Simulation summary

Calculations on BaCu4Si2 in I4/mcm with r2SCAN yield a magnitude of C_Q(Cu) of 13.0 MHz, a highest nuclear quadrupole resonance frequency of copper of 6.50 MHz, a V_zz(Si) of 3.29 ×10²¹ V/m² and a silicon electric field gradient (EFG) asymmetry parameter of 0.86.
Calculations on NaBH4 in P4_2/nmc with r2SCAN yield a magnitude of C_Q(B) of 0.0055 MHz, a highest nuclear quadrupole resonance frequency of boron of 0.0028 MHz, a V_zz(H) of 1.80 ×10²¹ V/m², a hydrogen electric field gradient (EFG) asymmetry parameter of 0.01, a magnitude of C_Q(H) of 0.124 MHz and a highest nuclear quadrupole resonance frequency of hydrogen of 0.094 MHz.
With r2SCAN, we obtain for Ca2AlTiO6 in P21/c a magnitude of C_Q(Al) of 0.365 MHz, a highest nuclear quadrupole resonance frequency of aluminum of 0.107 MHz, a V_zz(Ti) of 0.34 ×10²¹ V/m², a titanium electric field gradient (EFG) asymmetry parameter of 0.27, a magnitude of C_Q(Ti) of 2.04 MHz and a highest nuclear quadrupole resonance frequency of titanium of 0.435 MHz.
With r²SCAN+U+rVV10, we obtain for K2WBr2Cl4 in I4/m a magnitude of C_Q(Cl) of 22.3 MHz and a highest nuclear quadrupole resonance frequency of chlorine of 11.4 MHz.
With r²SCAN+rVV10, we obtain for RbHg2InBr8 in P-1 a magnitude of C_Q(In) of 176 MHz and a highest nuclear quadrupole resonance frequency of indium of 29.3 MHz.
With r2SCAN, we obtain for BaMn2C2 in I4/mmm a magnitude of C_Q(Mn) of 70.5 MHz, a highest nuclear quadrupole resonance frequency of manganese of 21.2 MHz, a V_zz(C) of 2.01 ×10²¹ V/m² and a carbon electric field gradient (EFG) asymmetry parameter of 0.00.
Calculations on Cs2KZrCl6 in Fm-3m with r²SCAN+rVV10 yield a magnitude of C_Q(K) of 0.192 MHz, a highest nuclear quadrupole resonance frequency of potassium of 0.096 MHz, a V_zz(Zr) of -11.4 ×10²¹ V/m², a zirconium electric field gradient (EFG) asymmetry parameter of 0.00, a magnitude of C_Q(Zr) of 48.4 MHz and a highest nuclear quadrupole resonance frequency of zirconium of 14.5 MHz.
With r2SCAN, we obtain for Ag3In2SbSe6 in P-3m1 a magnitude of C_Q(Sb) of 43.3 MHz and a highest nuclear quadrupole resonance frequency of antimony of 13.0 MHz.
With r²SCAN+rVV10, we obtain for CsPbCuS2 in P2/c a magnitude of C_Q(S) of 6.78 MHz and a highest nuclear quadrupole resonance frequency of sulfur of 3.47 MHz.
Calculations on SrMnO3 in C2/c with r²SCAN+U yield a magnitude of C_Q(Mn) of 20.7 MHz and a highest nuclear quadrupole resonance frequency of manganese of 5.65 MHz.
With r2SCAN, we obtain for Ti2Ir3In2 in R-3m a magnitude of C_Q(In) of 119 MHz and a highest nuclear quadrupole resonance frequency of indium of 19.9 MHz.
Calculations on LaNiIr in C2/m with r2SCAN yield a magnitude of C_Q(Ni) of 15.9 MHz and a highest nuclear quadrupole resonance frequency of nickel of 9.00 MHz.
Calculations on Ru2ZrIn in P4/mmm with r2SCAN yield a magnitude of C_Q(Zr) of 1.63 MHz, a highest nuclear quadrupole resonance frequency of zirconium of 0.489 MHz, a V_zz(In) of 5.39 ×10²¹ V/m², an indium electric field gradient (EFG) asymmetry parameter of 0.00, a magnitude of C_Q(In) of 101 MHz and a highest nuclear quadrupole resonance frequency of indium of 16.8 MHz.
Calculations on Rb2MnP2S6 in P2_1/c with r²SCAN+rVV10 yield a magnitude of C_Q(Mn) of 8.46 MHz, a highest nuclear quadrupole resonance frequency of manganese of 2.33 MHz, a V_zz(P) of -1.17 ×10²¹ V/m² and a phosphorus electric field gradient (EFG) asymmetry parameter of 0.22.
Calculations on SrHfS3 in Pmc21 with r2SCAN yield a magnitude of C_Q(Hf) of 642 MHz and a highest nuclear quadrupole resonance frequency of hafnium of 138 MHz.
With r²SCAN+rVV10, we obtain for NaBeInF4 in P2_1/m a magnitude of C_Q(Be) of 0.315 MHz, a highest nuclear quadrupole resonance frequency of beryllium of 0.172 MHz, a V_zz(In) of -6.65 ×10²¹ V/m², an indium electric field gradient (EFG) asymmetry parameter of 0.37, a magnitude of C_Q(In) of 124 MHz and a highest nuclear quadrupole resonance frequency of indium of 20.5 MHz.
Calculations on Sc2AlMoO6 in R3 with r²SCAN+U yield a magnitude of C_Q(Mo) of 0.305 MHz and a highest nuclear quadrupole resonance frequency of molybdenum of 0.092 MHz.
With r2SCAN, we obtain for ScZnAlGe2 in P3m1 a magnitude of C_Q(Zn) of 4.92 MHz, a highest nuclear quadrupole resonance frequency of zinc of 1.48 MHz, a V_zz(Al) of -0.33 ×10²¹ V/m², an aluminum electric field gradient (EFG) asymmetry parameter of 0.00, a magnitude of C_Q(Al) of 1.18 MHz and a highest nuclear quadrupole resonance frequency of aluminum of 0.354 MHz.
With r2SCAN, we obtain for Er3Cu3Sb4 in I-43d a magnitude of C_Q(Sb) of 217 MHz and a highest nuclear quadrupole resonance frequency of antimony of 65.1 MHz.
With r²SCAN+rVV10, we obtain for Na3Bi2ScSe6 in C2/m a magnitude of C_Q(Sc) of 0.346 MHz and a highest nuclear quadrupole resonance frequency of scandium of 0.070 MHz.
Calculations on ordered HgI0.5Br0.5 in I4mm with r²SCAN+rVV10 yield a magnitude of C_Q(Br) of 218 MHz and a highest nuclear quadrupole resonance frequency of bromine of 109 MHz.
With r²SCAN+rVV10, we obtain for RbLaZnTe3 in Cmcm a magnitude of C_Q(La) of 20.3 MHz, a highest nuclear quadrupole resonance frequency of lanthanum of 4.34 MHz, a V_zz(Zn) of -3.42 ×10²¹ V/m², a zinc electric field gradient (EFG) asymmetry parameter of 0.36, a magnitude of C_Q(Zn) of 10.1 MHz and a highest nuclear quadrupole resonance frequency of zinc of 2.95 MHz.
With r²SCAN+U, we obtain for Sr2MnNbO6 in C2/m a magnitude of C_Q(Mn) of 31.3 MHz, a highest nuclear quadrupole resonance frequency of manganese of 9.39 MHz, a V_zz(Nb) of -7.94 ×10²¹ V/m², a niobium electric field gradient (EFG) asymmetry parameter of 0.02, a magnitude of C_Q(Nb) of 61.5 MHz and a highest nuclear quadrupole resonance frequency of niobium of 10.2 MHz.
With r2SCAN, we obtain for Li6Ir2Ga in R-3m a magnitude of C_Q(Ga) of 62.6 MHz and a highest nuclear quadrupole resonance frequency of gallium of 31.3 MHz.